{"compound": "tetragonal ordered ScZrSb0.5As0.5", "space_group": "I4mm", "method": "r2SCAN", "bulk modulus [GPa]": 93}
{"compound": "La2Co2Cu", "space_group": "Immm", "method": "r2SCAN", "bulk modulus [GPa]": 71}
{"compound": "cubic K2NiF6 (potassium hexafluoronickelate(IV))", "space_group": "Fm-3m", "method": "r2SCAN+U", "bulk modulus [GPa]": 25}
{"compound": "LaNiC2", "space_group": "Amm2", "method": "r2SCAN", "bulk modulus [GPa]": 141}
{"compound": "orthorhombic SmGa", "space_group": "Cmcm", "method": "r2SCAN", "bulk modulus [GPa]": 65}
{"compound": "Ca2Pd6B", "space_group": "Fm-3m", "method": "r2SCAN", "bulk modulus [GPa]": 125}
{"compound": "cubic YZrRu4", "space_group": "F-43m", "method": "r2SCAN", "bulk modulus [GPa]": 205}
{"compound": "rhombohedral Ca2PtAl", "space_group": "R3m", "method": "r2SCAN+rVV10", "bulk modulus [GPa]": 32}